Computed values

r²SCAN predicts that WNi3Ga2 [P4/mmm, tetragonal] has a frequency of the lowest Γ-point optical mode (negative values denote imaginary frequencies) of 96.05 cm-1.

vdW-DF3-opt2 gives MgSc2Zr [P4/mmm, tetragonal] a density of states within about 0.2 eV of the Fermi energy of 1.166 states/eV per atom and a mean magnitude of the group velocity on the Fermi surface of 2.207 10⁵ m/s.

r²SCAN gives Ta5Pt3 [Cmmm, orthorhombic] a density of states within about 0.2 eV of the Fermi energy of 0.701 states/eV per atom.

PBEsol gives Rb2AuCl [Cmcm] (-2.4% uniaxial strain along [010]) a strain energy of 1.597 meV per atom and a σ (uniaxial, tension positive) of -0.627 GPa.

HISS+SOC predicts that TaHf2S2Se4 [P3m1, trigonal] has a computed E_gap of 0.0 eV.

When unstrained La2O3 (hexagonal, P-3m1) is measured, the band gap is 5.8 eV. HSE06 gives hexagonal lanthanum(III) oxide [P-3m1, trigonal] (under biaxial strain of +2.4% in the (10-10) plane) a computed E_gap of 5.2 eV.

PET-MAD-S 1.6 (machine-learned potential) predicts that delafossite PdCoO2 (under biaxial strain of -1.2% in the (0001) plane) has a strain energy of 4.303 meV per atom and an average in-plane stress (tensile positive) of -5.640 GPa.

r2SCAN+rVV10+SOC predicts that CaGa3Al [I4mm, tetragonal] has an E_form of -0.4 eV atom⁻¹.

HSE06 gives Ta8Ir [I4/mmm] (on the lattice of V8Ir) a density of states within about 0.2 eV of the Fermi energy of 0.437 states/eV per atom.

LDA predicts that argyrodite Li6PO5Cl has a computed E_gap of 5.5 eV.

HSEsol+SOC predicts that Zn6S3Se2Te [P3m1, trigonal] (under biaxial strain of +1.5% in the (0001) plane) has a frequency of the lowest Γ-point optical mode (negative values denote imaginary frequencies) of 33.19 cm-1.

PBEsol predicts that LiMgPtAs [F-43m, cubic] has a density of states within about 0.2 eV of the Fermi energy of 0.146 states/eV per atom, a polycrystalline shear modulus in the Voigt-Reuss-Hill approximation of 27.80 GPa, a VRH-averaged elastic modulus E of 76.27 GPa, a C11 of 111.6 GPa, a C12 of 92.79 GPa and a C44 of 55.23 GPa.

r²SCAN gives HfPt2 [Fmmm, orthorhombic] a density of states within about 0.4 eV of the Fermi energy of 0.549 states/eV per atom.

OFR2 gives SrMg2PtIn [I4mm, tetragonal] an E_form of -0.5 eV atom⁻¹.

SCAN+rVV10 gives TiPdGe [P63/mmc] an E_form of -0.7 eV atom⁻¹.

r2SCAN+D3(BJ)-ATM predicts that Ti4MoWAl6 [C2/m, monoclinic] has a computed E_gap of 0.0 eV.

SevenNet-0 (machine-learned potential) predicts that Pb2CdSeS2 [C2/c, monoclinic] has a volume per atom of 26 A^3/atom.

PBEsol gives Mg2NaAlTe4 [I-42m] a harmonic mean of the directional hole effective masses of 0.434 m₀, a polycrystalline shear modulus in the Voigt-Reuss-Hill approximation of 8.76 GPa, a VRH-averaged elastic modulus E of 24.00 GPa, a C11 of 46.61 GPa and a C12 of 27.24 GPa.

r²SCAN predicts that Tl2CdSnTe3Se [Cm, monoclinic] has a mean distance d_avg of the 4 nearest atoms from the Tl site of 3.103 Å.

HSE06 predicts that In4GaAl3As8 [P-4m2, tetragonal] (fixed In4GaAl3Sb8 cell) has a computed E_gap of 0.0 eV.

DD-r2SCANH gives Cs3LaSc2S6 [Cm, monoclinic] a computed minimum direct band gap of 4.040 eV.

MACE-MPA-0 (machine-learned potential) gives YCoAl5 [P4/mmm, tetragonal] (remark: without LO-TO splitting) a top zone-centre optical mode of 368 cm-1.

PBEsol+SOC gives SnCdZnO3 [P-3m1, trigonal] a density of states within about 0.4 eV of the Fermi energy of 0.127 states/eV per atom.

PBEsol gives AlIn3PAsSb2 [Cm, monoclinic] an E_form of -0.1 eV atom⁻¹.